Calculated properties

Q: What does DFT-r2SCAN give for BaAl$_4$ (#74)?
A: The current spin polarization (I$_{maj}$ − I$_{min}$)/(I$_{maj}$ + I$_{min}$) is 0.00 %, the ω$_p$,min over all directions is 3.09 eV, the largest plasma energy ħω_p along any direction is 5.19 eV, the resistivity–mean free path product is 20.9 10⁻¹⁶ Ω m², the best-axis ρλ product is 14.1 10⁻¹⁶ Ω m² and the ρ × λ (worst-case axis) is 30.1 10⁻¹⁶ Ω m².

Q: What does DFT-r2SCAN give for MoAlSi (Fdd2)?
A: The current spin polarization (I$_{maj}$ − I$_{min}$)/(I$_{maj}$ + I$_{min}$) is 0.00 %, the ω$_p$,min over all directions is 2.97 eV, the largest plasma energy ħω_p along any direction is 3.67 eV, the resistivity–mean free path product is 15.5 10⁻¹⁶ Ω m², the best-axis ρλ product is 13.4 10⁻¹⁶ Ω m² and the ρ × λ (worst-case axis) is 19.1 10⁻¹⁶ Ω m².

Task: estimate the DFT-r2SCAN result for TaNiAl (#63).
Answer: current spin polarization (I$_{maj}$ − I$_{min}$)/(I$_{maj}$ + I$_{min}$) 0.00 %, ω$_p$,min over all directions 1.71 eV, largest plasma energy ħω_p along any direction 2.10 eV, resistivity–mean free path product 31.5 10⁻¹⁶ Ω m², best-axis ρλ product 28.9 10⁻¹⁶ Ω m² and ρ × λ (worst-case axis) 37.7 10⁻¹⁶ Ω m²

Q: What does DFT-r2SCAN give for W2ReRh3 (P21/m)?
A: The current spin polarization (I$_{maj}$ − I$_{min}$)/(I$_{maj}$ + I$_{min}$) is 0.00 %, the ω$_p$,min over all directions is 5.00 eV, the largest plasma energy ħω_p along any direction is 5.65 eV, the resistivity–mean free path product is 9.9 10⁻¹⁶ Ω m², the best-axis ρλ product is 9.1 10⁻¹⁶ Ω m² and the ρ × λ (worst-case axis) is 11.2 10⁻¹⁶ Ω m².

Q: What does DFT-r2SCAN give for ScPtAl (P-62m)?
A: The current spin polarization (I$_{maj}$ − I$_{min}$)/(I$_{maj}$ + I$_{min}$) is 0.00 %, the ω$_p$,min over all directions is 3.57 eV, the largest plasma energy ħω_p along any direction is 5.66 eV, the resistivity–mean free path product is 12.0 10⁻¹⁶ Ω m², the best-axis ρλ product is 7.4 10⁻¹⁶ Ω m² and the ρ × λ (worst-case axis) is 17.4 10⁻¹⁶ Ω m².

Q: What does DFT-r2SCAN give for ordered Hf$_{0.75}$Zr$_{0.25}$Ni (#25)?
A: The current spin polarization (I$_{maj}$ − I$_{min}$)/(I$_{maj}$ + I$_{min}$) is 0.00 %, the ω$_p$,min over all directions is 3.37 eV, the largest plasma energy ħω_p along any direction is 4.13 eV, the resistivity–mean free path product is 15.6 10⁻¹⁶ Ω m², the best-axis ρλ product is 12.3 10⁻¹⁶ Ω m² and the ρ × λ (worst-case axis) is 18.7 10⁻¹⁶ Ω m².

Task: estimate the DFT-r2SCAN result for trinickel silicide (#194).
Answer: current spin polarization (I$_{maj}$ − I$_{min}$)/(I$_{maj}$ + I$_{min}$) 0.00 %, ω$_p$,min over all directions 3.45 eV, largest plasma energy ħω_p along any direction 5.73 eV, resistivity–mean free path product 11.2 10⁻¹⁶ Ω m², best-axis ρλ product 6.3 10⁻¹⁶ Ω m² and ρ × λ (worst-case axis) 18.4 10⁻¹⁶ Ω m²

Task: estimate the DFT-r2SCAN result for Ta2IrAl3 (Pm).
Answer: current spin polarization (I$_{maj}$ − I$_{min}$)/(I$_{maj}$ + I$_{min}$) 0.00 %, ω$_p$,min over all directions 1.31 eV, largest plasma energy ħω_p along any direction 1.62 eV, resistivity–mean free path product 39.7 10⁻¹⁶ Ω m², best-axis ρλ product 33.5 10⁻¹⁶ Ω m² and ρ × λ (worst-case axis) 49.2 10⁻¹⁶ Ω m²